Computed values

Q: What does DFT (r2SCAN) give for NaBHfO4 (I-4) (cell parameters taken from NaBTiO4) (remark: without LO-TO splitting)?
A: The highest zone-center phonon frequency is 952 cm-1.